Computed values

Task: estimate the DFT (r2SCAN) result for beta-trilithium tantalate (C2/c) (under 10 GPa) (remark: doubtful).
Answer: hole conductivity effective mass (directional harmonic mean) 1.782 m0

Task: estimate the DFT (PBEsol) result for In3Ga4P6As (Cm).
Answer: hole conductivity effective mass (directional harmonic mean) 0.155 m0